Simulation summary

With DFT (r2SCAN), we obtain for a Zn atom (bonded to 4 O; 3.27 Å from the defect) at an O vacancy holding one H (charge -1; as H on metal; the missing O was bonded to 2 In and 2 Zn; nearest metals Zn at 1.8 Å, Zn at 1.9 Å, In at 2.4 Å, In at 3.1 Å and Zn at 3.5 Å) in amorphous mixed oxide of indium, gallium and zinc in the atomic proportions 2:1:3 (remark: such values missed their lab check; a learned potential made the glass; the structure isn't a minimum in HSE06; it may ionize in a larger cell; metals trap two of the electrons, and in HSE06 such forms are almost never as stable as charge +1) a quadrupole coupling C_Q of ⁶⁷Zn of 21.9 MHz and a field-gradient asymmetry η of 0.15.
With HSE06 on r2SCAN geometries, we obtain for a Zn atom (neighbours O at 1.91, 1.97, 2.04 and 2.06 Å; nearest metal Zn at 2.89 Å; 3.25 Å from the defect) at interstitial H (charge +1; as a hydroxyl; nearest metals Zn at 2.4 Å, In at 2.6 Å, In at 2.8 Å, In at 2.9 Å and In at 3.0 Å) in amorphous oxide of In and Zn in the atomic ratio 2:1 (remark: such values missed their lab check; a learned potential made the glass; the structure isn't a minimum in HSE06) a quadrupole coupling C_Q of ⁶⁷Zn of 29.1 MHz and a field-gradient asymmetry η of 0.82.